Formula & Symmetry & Case & Theory & Remark & Result \\
\hline
Mo3ReSe8 & Pmm2 & - & vdW-DF-cx & - & density of states within about 0.4 eV of the Fermi energy 0.227 states/eV per atom \\
4H-NbSe₂ & P-6m2, #187 & neutral vacancy on the Se sublattice (V_Se) (site 3 of 4), 36-atom supercell, Se-rich conditions & DFT-LDA & doubtful: it includes the strain energy of another functional's geometry & formation energy E_f 2.46 eV \\